Computed values

r²SCAN with semicore states gives an O atom (bonded to 1 In, 1 Ga and 1 Zn at 1.85 to 2.01 Å) in a-InGaZnO$_{4}$ (sample 1, generated by quenching, no defect introduced) (remark: such values missed their lab check; a learned potential made the glass) a C_Q (e²qQ/h) of ¹⁷O of 5.22 MHz.